Simulation summary

Calculations on the (010) face of CoCu2Sc3 (Cmmm, No. 65) (13.4 Å slab) with HSE12s yield a density of states within about 0.2 eV of the Fermi level of 0.583 states/eV per atom and a spin polarisation near the Fermi level of -1.89 %.
Calculations on Au5Pt4 (I4/mmm, No. 139) with PBEsol yield a volume of 16.1 Å³/atom.
Calculations on C substituting for P (site 1 of 2) in Al3PAs2 (Pm) (1 in 8) with TM (remark: doubtful: it includes the strain energy of another functional's geometry) yield a substitution energy of 2.27 eV.
With HISS, we obtain for NbNi2Si2Ta (Pmn2_1, No. 31) a volume of 13.1 Å³/atom.
With TPSSh, we obtain for a neutral bismuth antisite on the gold site (Bi_Au) in AuBiCs2 (Cmcm, No. 63) (32 atoms per supercell) a computed widest gap near the Fermi level of 0.973 eV and a computed gap between filled and empty levels of 0.973 eV.
With SevenNet-0 (machine-learned potential), we obtain for LiCu2TaSe2S2 (P2) a volume of 24.5 Å³/atom.
Calculations on Ba2GeTe4 (P2_1/m, No. 11) with M06 yield a computed band gap of 1.93 eV.
Calculations on neutral interstitial nitrogen (N_i) in Al6CuRu5 (Immm, No. 71) (24 atoms per supercell) with v2-sregTM yield a density of states within about 0.4 eV of the Fermi level of 0.361 states/eV per atom.